[optB88-vdW//rev-vdW-DF2] the reaction Ti(N(CH3)2)2Cl2* → Ti(N(CH3)2)2Cl* + Cl* on Al-terminated Al3Ti(110) precovered with 8.6 Cl per nm², 1.4 nm² cell (remark: the same calculation in rev-vdW-DF2 missed its lab check on clean surfaces' barriers; the surface itself rearranges; the layer rearranges into a higher form than its reference, and a lower one may exist; may include a further rebuilding of the surface; the layer is metastable; only an estimate, as no saddle converged): forward activation barrier from the adsorbed reactant = 1.71 eV, transition-state energy referenced to the vapour-phase reactant = 0.82 eV
[RPBE//rev-vdW-DF2] CHCHCH* → CHCHC* + H* on Rh(100): forward activation barrier from the adsorbed reactant = 0.91 eV
[optB88-vdW//rev-vdW-DF2] SiH2Cl2* → SiH2Cl* + Cl* reaction on Ru-precovered (16.5 Ru/nm²) RuSi(110) of CsCl type with Ru/Si termination, supercell area of 0.97 nm² (remark: the same calculation in rev-vdW-DF2 missed its lab check on clean surfaces' barriers; the program warned about an electronic state; an adsorbed state may be short-lived; it may split as it lands; the surface itself rearranges; a lower path, on which other bonds change too, may exist; the path may rise further; only an estimate, as no saddle converged): forward activation barrier from the adsorbed reactant = 0.46 eV
[rev-vdW-DF2] Si3H8* → SiH3SiH2SiH2* + H* on Cl-precovered Ni/Si-terminated NiSi(111) (6.9 Cl/nm²), supercell area of 1.16 nm² (remark: this method missed its lab check on clean surfaces' barriers; an adsorbed state may be short-lived): forward activation barrier from the adsorbed reactant = 0.30 eV